monoclinic hafnium oxide (P2_1/c), Hf-site Cr, charge 0, spin 1, about C1 symmetry, nucleus: Cr with 6 O at 1.80 to 2.28 Å, part of the defect and with the most spin; HSE06 hybrid DFT (remark: not checked against measurements); quadrupole coupling eQVzz/h of ⁵³Cr: 23.8 MHz; field-gradient asymmetry η: 0.60
the gas-phase dissociative ionization e⁻ + SiMe2F2 → SiMe2F + F⁺ + 2 e⁻; r²SCAN-D4//ωB97X-D3(BJ) (remark: not checked against measurements); thermochemical threshold energy at 0 K: 24.38 eV
O-vacancy defect in an a-Ga-Zn-O film composition of Ga:Zn = 1:1 (atomic), mean over 6 sites with 1 Ga + 2 Zn around the O site; HSE06 hybrid DFT (remark: a learned potential made the glass; not checked against measurements; the RPA puts such levels lower in energy); transition level below conduction band (+2/0): 0.38 eV; transition level below conduction band (+2/0, after any downhill hop at each charge): 0.31 eV; transition level below conduction band (+2/0, with both charges kept at one site): 0.75 eV
the gas-phase reaction RuHF2 → RuF + HF; r²SCAN-D4//PBE0-D3(BJ) (remark: not checked against measurements; the saddle lies below the separated products); activation enthalpy at 298 K (one step): 151.5 kJ/mol